When CHNH2 adsorbed on Al/Sc-terminated Al3Sc(111) is calculated with rev-vdW-DF2, the shortest adsorbate-to-substrate C–Al bond distance is 2.10 Å, the shortest adsorbate-to-substrate C–Sc bond distance is 2.29 Å, the shortest adsorbate-to-substrate N–Sc bond distance is 2.23 Å, the r(C–H) within the adsorbate is 1.10 Å, the r(C–N) within the adsorbate is 1.47 Å and the r(N–H) within the adsorbate is 1.02 Å.

When cyclo[CCHCH$_2$CHCHCHCHCH] adsorbed on θ-phase CuAl$_2$(001) with Al termination is calculated with rev-vdW-DF2, the shortest adsorbate-to-substrate C–Al bond distance is 1.99 Å and the maximum C–C bond distance in the adsorbate is 1.55 Å.